Computed values

zirconium germanate (P-4m2) by DFT-LDA (remark: doubtful) → directional harmonic mean hole mass ⟨1/m_h*⟩⁻¹ 1.493 m₀